DFT results

An O atom (neighbours Ga at 1.82 Å (which has 5 O), Zn at 1.94 Å (4 O), In at 2.09 Å (5 O); 2.69 Å from the defect) at an O vacancy holding one H (charge -1; as H on metal; the missing O was bonded to 2 In and 2 Zn; nearest metals Zn at 1.6 Å, Zn at 2.2 Å, In at 2.3 Å, In at 2.6 Å and Zn at 3.1 Å) in amorphous InGaZnO4 was studied in LAK ΔSCF on r2SCAN geometries (remark: not checked against measurements; a learned potential made the glass; it may ionize in a larger cell; metals trap two of the electrons, and in HSE06 such forms are almost never as stable as charge +1; includes a lasting rearrangement of the glass; without the cell's charged background, about 0.2 eV higher per unit of positive charge), where its O 1s core-level binding energy shift relative to the O average in the defect-free film equals -0.53 eV.